DFT results

amorphous phase of InGaZnO4 (270 K/ps quench), Ga atom (bonded to 5 O; 2.61 Å from the defect) at interstitial H (charge +1; as a hydroxyl; nearest metals Ga at 2.5 Å, Ga at 2.6 Å, Ga at 2.7 Å, In at 2.8 Å and Zn at 2.8 Å) / HSE06 on r2SCAN geometries (remark: such values missed their lab check; a learned potential made the glass) / C_Q(⁷¹Ga): -34.5 MHz